Simulation summary

| compound | system | theory | remark | result |
|---|---|---|---|---|
| reaction Hf(NH3)CpCl* → HfCpCl* + NH3* on Hf/N-terminated HfN(100) | - | harmonic transition-state theory on rev-vdW-DF2 | this method missed its lab check on barriers | log10(k_1/s⁻¹), forward step, T = 200 °C 11.3; log10(k_1/s⁻¹), forward step, T = 300 °C 11.5; log10(k_1/s⁻¹), forward step, T = 400 °C 11.7; log10 of the reverse rate coefficient in s⁻¹ per surface site at 300 °C, for unit coverages of the reacting species 5.1 |
| the reaction MoO2F2* + Si* → MoO2F* + SiF* on Mo(110) precovered with 10.7 Si per nm² | 1.12 nm² cell | harmonic transition-state theory on optB88-vdW//rev-vdW-DF2 | the same calculation in rev-vdW-DF2 missed its lab check on clean surfaces' barriers; the surface itself rearranges; an adsorbed state may be short-lived; may be too fast, as any rise to the separated fragments isn't counted | log₁₀(k_1/s⁻¹), forward step, per site with θ = 1 for each adsorbed reactant, T = 200 °C 7.3; log₁₀(k_1/s⁻¹), forward step, per site with θ = 1 for each adsorbed reactant, T = 300 °C 8.2; log₁₀(k_1/s⁻¹), forward step, per site with θ = 1 for each adsorbed reactant, T = 400 °C 8.9 |
| the reaction Ti(CH3)(NH3)Cp2* → Ti(CH3)Cp2* + NH3* on N/Ti-terminated TiN(100) | - | harmonic transition-state theory on RPBE//rev-vdW-DF2 | - | log10(k_1/s⁻¹), forward step, T = 200 °C 9.1; log10(k_1/s⁻¹), forward step, T = 300 °C 9.8; log10(k_1/s⁻¹), forward step, T = 400 °C 10.4; log10 of the reverse rate coefficient in s⁻¹ per surface site at 300 °C, for unit coverages of the reacting species 12.5 |
| Mo(CH3NCH2)(ads) → Mo(ads) + CH3NCH2(ads) on Mo3Si(110), Si termination, Si precoverage 17.7 nm⁻² | surface cell area 1.35 nm² | harmonic transition-state theory on rev-vdW-DF2 | this method missed its lab check on clean surfaces' barriers; the surface itself rearranges; the barrier may be too high, as the path starts above the reactants' lowest state; the search may have missed a lower arrangement of the layer; only an estimate, as no saddle converged | log10(k_1/s⁻¹), forward step, T = 200 °C -2.9; log10(k_1/s⁻¹), forward step, T = 300 °C 0.1; log10(k_1/s⁻¹), forward step, T = 400 °C 2.2 |